the reaction RuCl2(CO)3* → RuCl2(CO)2* + CO* on Ru(0001) precovered with 23.6 B per nm² (1.02 nm² cell) was studied in RPBE//rev-vdW-DF2 (remark: the surface itself rearranges; the layer has a lower arrangement that the search missed; the barrier may be too high, as the path starts above the reactants' lowest state; the saddle has no imaginary mode on a rigid slab; the search may have missed a lower arrangement of the layer; a lower path, on which other bonds change too, may exist), where its forward barrier E_a,fwd, referenced to the adsorbed reactant equals 0.89 eV.
Within RPBE//rev-vdW-DF2, the elementary step Al(CH3)3* → Al(CH3)2* + CH3* over Mo(321) in the presence of 3.0 preadsorbed (CH3)3CN species per nm² (1.67 nm² of surface per periodic cell) (remark: it may split as it lands; the layer has a lower arrangement that the search missed; the layer rearranges into a higher form than its reference, and a lower one may exist; the search may have missed a lower arrangement of the layer; the reactant is unbound in this method, so this means little) is found to have a forward barrier E_a,fwd, referenced to the adsorbed reactant of 0.87 eV.
Within optB88-vdW//rev-vdW-DF2, the elementary step HCOOH* + * → CHOH* + O* on Rh(100) (remark: the same calculation in rev-vdW-DF2 missed its lab check) is found to have a forward barrier E_a,fwd, referenced to the adsorbed reactant of 0.87 eV and an E_TS relative to the gas-phase reactant of 0.04 eV.
Within rev-vdW-DF2, Si3H8(ads) → SiH3SiH2SiH2(ads) + H(ads) on Mo3Si(110) (Si termination, Br precoverage 7.4 nm⁻²) (1.35 nm² of surface per periodic cell) (remark: this method missed its lab check on clean surfaces' barriers; it may split as it lands; the layer rearranges into a higher form than its reference, and a lower one may exist; only an estimate, as no saddle converged) is found to have a forward barrier E_a,fwd, referenced to the adsorbed reactant of 1.05 eV.
the reaction Hf(NH3)I2* → Hf(NH3)I* + I* on Hf/N-terminated HfN(100) was studied in r²SCAN+rVV10//rev-vdW-DF2 (remark: the same calculation in rev-vdW-DF2 missed its lab check), where its forward barrier E_a,fwd, referenced to the adsorbed reactant equals 0.42 eV.
Within r²SCAN+rVV10//rev-vdW-DF2, the reaction CCHCH2CHCCH2CH2CO* → CCHCH2CHCCHCH2CO* + H* on Pt(111) (remark: the same calculation in rev-vdW-DF2 missed its lab check) is found to have a forward barrier E_a,fwd, referenced to the adsorbed reactant of 0.96 eV.
Within r²SCAN+rVV10//rev-vdW-DF2, the reaction RuCp2* → Ru(Cp)* + (Cp)* on Al-terminated RuAl(100) precovered with 3.1 CH3CH(CH2)CH3 per nm² (1.61 nm² of surface per periodic cell) (remark: the same calculation in rev-vdW-DF2 missed its lab check on clean surfaces' barriers; DFT didn't follow the whole path) is found to have a forward barrier E_a,fwd, referenced to the adsorbed reactant of 2.83 eV and an E_TS relative to the gas-phase reactant of 2.11 eV.
Within RPBE//rev-vdW-DF2, the elementary step CHCCHCCH* + * → CHCCHCC* + H* on Ir(100) is found to have a forward barrier E_a,fwd, referenced to the adsorbed reactant of 1.03 eV.
Within rev-vdW-DF2, the reaction NiCp(NO)* → Ni(NO)* + (Cp)* on Si-terminated NiSi2(111) precovered with 5.2 I per nm² (1.15 nm² of surface per periodic cell) (remark: this method missed its lab check on clean surfaces' barriers; an adsorbed state may be short-lived) is found to have a forward barrier E_a,fwd, referenced to the adsorbed reactant of 0.78 eV.
cyclo[CH(SiH2)CHCHCHCH]* → Cp(ads) + SiH2* on the Si-terminated (110) surface of Mo5Si3 was studied in r²SCAN+rVV10//rev-vdW-DF2 (remark: the same calculation in rev-vdW-DF2 missed its lab check), where its forward barrier E_a,fwd, referenced to the adsorbed reactant equals 1.06 eV.
Within optB88-vdW//rev-vdW-DF2, the CoI(a) → Co(a) + I(a) dissociation step on the Co(0001) facet (remark: the same calculation in rev-vdW-DF2 missed its lab check) is found to have a forward barrier E_a,fwd, referenced to the adsorbed reactant of 0.07 eV.
the surface reaction SiH3Cl(ad) → SiH3(ad) + Cl(ad) on the Si termination of C54-TiSi2(111) in the presence of 5.9 preadsorbed I atoms per nm² (1.36 nm² of surface per periodic cell) was studied in rev-vdW-DF2 (remark: this method missed its lab check on clean surfaces' barriers; the layer has a lower arrangement that the search missed; the surface itself rearranges; the path may rise further; only an estimate, as no saddle converged), where its forward barrier E_a,fwd, referenced to the adsorbed reactant equals 0.58 eV and its E_TS relative to the gas-phase reactant equals 0.25 eV.
the AlH2(CH3)* → AlH(CH3)* + H* step on Al-terminated D0₂₃-ZrAl3(110) was studied in optB88-vdW//rev-vdW-DF2 (remark: the same calculation in rev-vdW-DF2 missed its lab check), where its forward barrier E_a,fwd, referenced to the adsorbed reactant equals 0.37 eV and its E_TS relative to the gas-phase reactant equals -1.79 eV.
Within RPBE//rev-vdW-DF2, the reaction (MeCp)* → cyclo[C(CH2)CHCHCHCH]* + H* on Si-terminated HfSi(210) (axes b < c < a) is found to have a forward barrier E_a,fwd, referenced to the adsorbed reactant of 1.30 eV.
Al(CH3)2Cl(ads) → Al(CH3)2(ads) + Cl(ads) on Al3Ta(110) (Al termination, I precoverage 5.7 nm⁻²) (1.4 nm² of surface per periodic cell) was studied in rev-vdW-DF2 (remark: this method missed its lab check on clean surfaces' barriers; the layer rearranges into a higher form than its reference, and a lower one may exist), where its forward barrier E_a,fwd, referenced to the adsorbed reactant equals 0.63 eV.
Within rev-vdW-DF2, CH3C* dissociation to CH2C* and H* on NiSi(010) with mixed Ni/Si termination (indexed with b < a < c) (remark: this method missed its lab check) is found to have a forward barrier E_a,fwd, referenced to the adsorbed reactant of 0.58 eV.
the reaction Co(Me-amd)2* → Co(CH3NC(CH2)NCH3)(Me-amd)* + H* on Si-terminated CoSi2(111) precovered with 8.1 H per nm² (1.49 nm² cell, Me-amd: N,N'-dimethylacetamidinate) was studied in r²SCAN+rVV10//rev-vdW-DF2 (remark: the same calculation in rev-vdW-DF2 missed its lab check on clean surfaces' barriers; it may split as it lands; the layer has a lower arrangement that the search missed; may be bound too weakly, as this method favours another spin), where its forward barrier E_a,fwd, referenced to the adsorbed reactant equals 1.46 eV.
the reaction Ni(tmeda)Cl2* → Ni(CH3N(CH3)CH2CHN(CH3)CH3)Cl2* + H* on Ni(111) (tmeda: tetramethylethylenediamine) was studied in optB88-vdW//rev-vdW-DF2 (remark: the same calculation in rev-vdW-DF2 missed its lab check; the barrier may be far too high, as the path may not begin at the reactant's lowest pose; it probably has a faster way to split; only an estimate, as no saddle converged), where its forward barrier E_a,fwd, referenced to the adsorbed reactant equals 1.62 eV and its E_TS relative to the gas-phase reactant equals -0.72 eV.
Within rev-vdW-DF2, Al(C2H5)3* → Al(C2H5)2* + C2H5* on Cl-precovered (5.9 nm⁻²) Al/Rh-terminated RhAl(110) (1.01 nm² of surface per periodic cell) (remark: this method missed its lab check on clean surfaces' barriers; the layer rearranges into a higher form than its reference, and a lower one may exist; it may split as it lands; the saddle has no imaginary mode on a rigid slab) is found to have a forward barrier E_a,fwd, referenced to the adsorbed reactant of 0.38 eV.
Al(C2H5)Cl* → Al(C2H5)* + Cl*, Al/Cu-terminated θ-CuAl2(101) was studied in r²SCAN+rVV10//rev-vdW-DF2 (remark: the same calculation in rev-vdW-DF2 missed its lab check; the surface itself rearranges), where its forward barrier E_a,fwd, referenced to the adsorbed reactant equals 0.18 eV.
Within rev-vdW-DF2, the reaction HBr* → Br* + H* on Al-terminated Al3Ti(110) precovered with 8.6 Br per nm² (1.4 nm² cell) (remark: this method missed its lab check on clean surfaces' barriers; the surface itself rearranges; the layer rearranges into a lower form than its reference; the layer has a lower arrangement that the search missed; counts from the reactant's rearranged layer; may include a further rebuilding of the surface) is found to have a forward barrier E_a,fwd, referenced to the adsorbed reactant of 0.93 eV.
N(CH3)2 ligand loss from Al(N(CH3)2)F* to give AlF* and N(CH3)2* on the Al-terminated (10-11) surface of Ni2Al3 was studied in optB88-vdW//rev-vdW-DF2 (remark: the same calculation in rev-vdW-DF2 missed its lab check), where its forward barrier E_a,fwd, referenced to the adsorbed reactant equals 0.77 eV.
Within rev-vdW-DF2, the reaction SiH2I2* → SiH2I* + I* on Si-terminated IrSi(011) (axes b < a < c) precovered with 4.4 PF3 per nm² (1.57 nm² cell) (remark: this method missed its lab check on clean surfaces' barriers) is found to have a forward barrier E_a,fwd, referenced to the adsorbed reactant of 1.24 eV and an E_TS relative to the gas-phase reactant of 0.88 eV.